First-principles data

| Formula | Symmetry | System | Method | Remark | Energy of formation [eV] |
|---|---|---|---|---|---|
| titanium cobalt selenide (Ti6CoSe2) | P31m | neutral Co antisite on the Ti site (12-fold site), 27-atom cell, from the pure elements | HSE06 hybrid DFT | doubtful: it includes the strain energy of another functional's geometry | 2.07 |
| InSb2Se3 | P-3m1 | neutral native Sb interstitial, 48-atom cell, from the pure elements | HSE06+D3(BJ) | doubtful: it includes the strain energy of another functional's geometry | 2.32 |
| Na2HOBr | P21/m | neutral Na-site vacancy (4-fold site), 30-atom cell, from the pure elements | r2SCAN meta-GGA | - | 4.36 |
| Mg-Ga compound MgGa5 | C2/m | neutral Mg-site vacancy, 36-atom cell, Mg-rich | HSE06 hybrid DFT | doubtful: it includes the strain energy of another functional's geometry | 0.54 |
| iron aluminum germanide (Fe2AlGe) | P4/mmm | neutral Al antisite on the Ge site, 32-atom cell, from the pure elements | r2SCAN meta-GGA | doubtful: the cells may be in different spin or electronic states, so their differences needn't come from the stated change | -1.14 |
| sudovikovite (platinum(IV) selenide) | - | neutral N in an interstitial position, 27-atom cell, Se-rich | r2SCAN+D3(BJ) | - | 3.12 |
| cesium nickel chloride (Cs2NiCl5) | I4mm | neutral Cl-site vacancy (site 2 of 2), 32-atom cell, from the pure elements | WC | doubtful: it includes the strain energy of another functional's geometry | 1.19 |
| potassium arsenide (K2As3) | Fmmm | neutral As-site vacancy (site 1 of 2), 30-atom cell, K-rich | HSE06 hybrid DFT | doubtful: it includes the strain energy of another functional's geometry | 0.13 |
| lanthanum rhodium gallium silicide (La2Rh3GaSi4) | P-4m2 | neutral native Si interstitial, 30-atom cell, from the pure elements | TM | doubtful: it includes the strain energy of another functional's geometry | 1.16 |
| HfZrTiPdNi3As4 | P1 | neutral As interstitial, 33-atom cell, from the pure elements | DFT (PBEsol) | - | 1.59 |
| Hf3Nb4C2N5 | Cm | neutral Hf-site vacancy (site 2 of 3), 42-atom cell, from the pure elements | PET-MAD-S 1.6 (machine-learned potential) | - | 3.10 |
| Ga8PAs6Sb | Pm | neutral Ga-site vacancy (site 3 of 8), 32-atom cell, from the pure elements | DFT-LDA | doubtful: it includes the strain energy of another functional's geometry | 3.17 |
| scheelite lithium yttrium tetrafluoride | - | neutral Li antisite on the Y site, 24-atom cell, from the pure elements | r2SCAN+D3(BJ) | doubtful: the cell, or its vacuum, may be too small for this result | 13.91 |
| La-Pt-Ni-Zn compound La3Pt2NiZn3 | P-62m | neutral native Pt interstitial, 27-atom cell, from the pure elements | r2SCAN+rVV10+SOC | doubtful: it includes the strain energy of another functional's geometry | -0.55 |
| BaCaSbBr | R-3m | neutral Br vacancy, 32-atom cell, from the pure elements | DFT (PBEsol) | - | 3.88 |
| Ti-Ta-Al compound Ti2TaAl3 | Cmmm | neutral Ti-site vacancy, 36-atom cell, from the pure elements | DFT (PBEsol) | - | 2.35 |
| Ir-Ni-Cu-Al compound Ir2NiCu2Al3 | Cmm2 | neutral Cu-site vacancy, 32-atom cell, from the pure elements | BLYP | doubtful: it includes the strain energy of another functional's geometry | 0.31 |
| rubidium gallium bismuth hydride (RbGaBiH) | P3m1 | neutral Ga-site vacancy, 36-atom cell, from the pure elements | MACE-MPA-0 (machine-learned potential) | - | 1.19 |
| ordered Ga0.75Al0.25N | Fmm2 | neutral N-site vacancy (site 1 of 4), 32-atom cell, from the pure elements | MACE-MPA-0 (machine-learned potential) | - | 3.77 |
| NaGeBiTe3 | P3m1 | neutral Ge interstitial, 24-atom cell, from the pure elements | DFT-LDA | doubtful: it includes the strain energy of another functional's geometry | 2.00 |
| Hf3ZrS5Te3 | Pm | neutral Te-site vacancy (next to 1 Hf and 2 Zr), 24-atom cell, from the pure elements | PET-OMat-S (machine-learned potential) | doubtful: it includes the strain energy of another functional's geometry | 2.13 |
| Fe-Ni compound FeNi7 | P4/mmm | neutral Ni-site vacancy (site 2 of 3), 32-atom cell, Fe-rich | SevenNet-l3i5 (machine-learned potential) | - | 1.33 |
| HfPd3 | Pm-3m | neutral Pd-on-Hf antisite, 32-atom cell, Hf-rich | HSE06 hybrid DFT | doubtful: it includes the strain energy of another functional's geometry | 3.84 |
| NiCu5Al2 | P4/mmm | neutral Al-on-Cu antisite (next to 4 Al, 6 Cu and 2 Ni), 32-atom cell, from the pure elements | WC | doubtful: it includes the strain energy of another functional's geometry | -0.48 |